compound, symmetry, system, theory, ionization potential [eV]
trigonal BaTiV2O8(10-10) slab, P-3m1, 9.5 Å film, vdW-DF3-opt1, 7.43
trigonal Y2GeCl2, P-3m1, "sheet, 1 layer", r²SCAN+rVV10, 4.41